Computed values

Formula, Case, Functional, Remark, Initial-state In 1s binding energy relative to the average for indium in the defect-free film [eV], "In 1s binding energy shift in the initial-state approximation, relative to the same atom without the defect [eV]"
amorphous In-Ga oxide (In:Ga = 3:1), "In atom (bonded to 6 O; 3.92 Å from the defect) at an O vacancy holding one H (charge +1; as H on metal; the missing O was bonded to 3 In; nearest metals In at 2.2 Å, In at 2.5 Å, In at 2.6 Å, In at 2.8 Å and Ga at 3.0 Å)", r²SCAN, "not checked against measurements; a learned potential made the glass; without the cell's charged background, about 0.2 eV higher per unit of positive charge; with the core hole its sign may differ", -0.01, 0.24
amorphous In-Zn oxide (In:Zn = 2:1), "In atom (bonded to 5 O; 3.03 Å from the defect) at interstitial H (charge +1; as a hydroxyl; nearest metals In at 2.6 Å, In at 2.6 Å, In at 2.7 Å, Zn at 2.8 Å and Zn at 2.9 Å)", r²SCAN, "not checked against measurements; a learned potential made the glass; without the cell's charged background, about 0.2 eV higher per unit of positive charge; with the core hole its sign may differ", 0.31, 0.03
amorphous InGaZnO4 generated with a cooling rate of 3 K/ps, "In atom (bonded to 5 O; 3.82 Å from the defect) at an O vacancy (charge 0; the missing O was bonded to 2 In and 2 Zn; nearest metals In at 1.9 Å, In at 1.9 Å, Zn at 2.2 Å, Zn at 2.3 Å and Ga at 3.4 Å)", r²SCAN, not checked against measurements; a learned potential made the glass; with the core hole its sign may differ, 0.04, 0.25
amorphous In-Ga-Zn oxide (In:Ga:Zn = 3:2:1), "In atom (bonded to 6 O; 3.71 Å from the defect) at an O vacancy holding one H (charge +1; as H on metal; the missing O was bonded to 4 In; nearest metals In at 2.0 Å, In at 2.2 Å, In at 2.2 Å, In at 2.3 Å and Ga at 3.3 Å)", r²SCAN, "not checked against measurements; a learned potential made the glass; without the cell's charged background, about 0.2 eV higher per unit of positive charge; with the core hole its sign may differ", -0.18, 0.02
amorphous In-Ga oxide (In:Ga = 1:2), "In atom (bonded to 5 O; 2.61 Å from the defect) at interstitial H (charge -1; as a hydroxyl; nearest metals Ga at 2.5 Å, Ga at 2.6 Å, In at 2.6 Å, Ga at 2.8 Å and In at 2.8 Å)", r²SCAN, "not checked against measurements; a learned potential made the glass; metals trap two of the electrons, and in HSE06 such forms are almost never as stable as charge +1; includes a lasting rearrangement of the glass; without the cell's charged background, about 0.2 eV higher per unit of positive charge; with the core hole its sign may differ", 0.09, 0.09
amorphous In-Ga mixed oxide with a molar In-to-Ga ratio of 1:1, "In atom (bonded to 5 O; 3.27 Å from the defect) at an O vacancy holding two H (charge 0; as two H on metals; the missing O was bonded to 2 In and 2 Ga; nearest metals Ga at 2.2 Å, Ga at 2.2 Å, In at 2.3 Å, In at 2.8 Å and In at 3.4 Å)", r²SCAN, not checked against measurements; a learned potential made the glass; with the core hole its sign may differ, 0.20, 0.04
a-InGaZnO (In:Ga:Zn = 1:2:1), "In atom (bonded to 5 O; 3.80 Å from the defect) at an O vacancy (charge +2; the missing O was bonded to 1 In, 2 Ga and 1 Zn; nearest metals In at 2.2 Å, Ga at 2.3 Å, Ga at 2.3 Å, Zn at 2.4 Å and Ga at 3.2 Å)", r²SCAN, "not checked against measurements; a learned potential made the glass; includes a lasting rearrangement of the glass; without the cell's charged background, about 0.2 eV higher per unit of positive charge; with the core hole its sign may differ", 0.22, 0.14